DFT results

Q: What does PET-OMat-S (machine-learned potential) give for hexagonal ZnRh3La2 in P63/mmc?
A: The Hill shear modulus is 14.42 GPa, the E_VRH is 41.39 GPa, the C11 is 160.2 GPa, the C12 is 62.76 GPa, the C13 is 86.71 GPa and the C33 is 165.4 GPa.

Q: What does DFT (r2SCAN) give for the (100) surface of tetragonal AgAu3 in I4/mmm (film 4.1 angstroms in thickness)?
A: The density of states within about 0.2 eV of the Fermi energy is 0.291 states/eV per atom.

Q: What does DFT (r2SCAN) give for the (010) surface of monoclinic PdPtBa2 in P21/m (film 4.6 angstroms in thickness)?
A: The work function is 1.90 eV.

Q: What does DFT-PBEsol give for WSi3C4 in Fmm2?
A: The volume per atom is 11.2 Å³/atom.

Task: estimate the DFT (r2SCAN) result for the (11-20) surface of rhombohedral Ag3Mg4Ge in R-3m (film 7.0 angstroms in thickness).
Answer: surface energy γ 0.78 J/m2

Task: estimate the HISS result for P incorporated on the O sublattice (site 2 of 2) in rhombohedral In2MgGeO6 in R3 (substituted fraction x = 1/24).
Answer: theoretical largest E_g near the Fermi energy 2.269 eV, theoretical ε(lowest unoccupied) − ε(highest occupied) 2.269 eV, total spin moment per cell 1 μ_B and maximum atom-resolved spin moment 0.422 μ_B

Task: estimate the hybrid DFT (HSE06) result for the (10-10) surface of hexagonal Cu2Ni7 in P-62m (film 17.6 angstroms in thickness) (remark: doubtful).
Answer: work function 4.25 eV

Task: estimate the DFT (r2SCAN) result for Ni incorporated on the Pd sublattice in monoclinic Cu4Pd in C2/m (substituted fraction x = 1/6).
Answer: unit-cell edge length a 8.109 Å, b 3.657 Å, length of lattice vector c 5.728 Å, average of the 12 shortest interatomic distances from the doping site 2.530 Å and relative change in volume per atom -1.333 %

Q: What does DFT-PBEsol give for orthorhombic Ga2InN2As in Imm2?
A: The bulk modulus K is 115 GPa.

Q: What does DFT (r2SCAN) give for the (100) surface of tetragonal AlMoHf6 in I4/mmm (film 4.5 angstroms in thickness)?
A: The average nearest-neighbour interatomic distance is 2.783 Å, the film thickness t from the outermost nuclear positions is 2.736 Å and the shortest interatomic contact is 2.617 Å.

Task: estimate the DFT (r2SCAN) result for the (110) surface of CsCl-type ZnSc (film 9.3 angstroms in thickness).
Answer: density of states within about 0.2 eV of the Fermi energy 1.209 states/eV per atom

Q: What does hybrid DFT (HSE06) give for Hg incorporated on the Ag sublattice (site 2 of 2) in tetragonal SnAg2MgSe4 in I-4 (substituted fraction x = 1/8) (remark: doubtful: it includes the strain energy of another functional's geometry)?
A: The substitution energy E_sub is 0.92 eV.

Task: estimate the SG4 result for neutral antisite Mg on the Zn sublattice (site 1 of 2) in tetragonal ordered Mg0.5Zn0.5O in P-421m (supercell of 32 atoms).
Answer: theoretical largest E_g near the Fermi energy 1.865 eV and theoretical ε(lowest unoccupied) − ε(highest occupied) 1.865 eV
In experiments on Mg0.5Zn0.5O (alloy), the band gap is 4.5 eV (film, metastable solid solution).

Q: What does DFT-PBEsol give for a neutral P monovacancy (next to 1 Al and 3 In) in monoclinic ordered In0.625Al0.375P0.375As0.625 in Pm (32-atom supercell, referenced to the pure elements)?
A: The formation energy is 2.34 eV.

Task: estimate the r²SCAN+rVV10 result for monoclinic BiNiF5 in C2/c (remark: not the ground state).
Answer: maximum atom-resolved spin moment 1.754 μ_B

Task: estimate the rMS-RPBEl result for orthorhombic ordered Hf0.25Zr0.5Ti0.25S2 in C222.
Answer: volume per atom 23.9 Å³/atom